B2 nickel monoaluminide
functional: DFT-PBEsol
lattice constant a: 2.862 Å
density: 6.067 g/cm³
mean distance to the nearest neighbour: 2.479 Å
mean distance from Ni to its 8 nearest neighbours: 2.479 Å
lab value: a = 2.881 Å (B2), density = 5850 kg/m³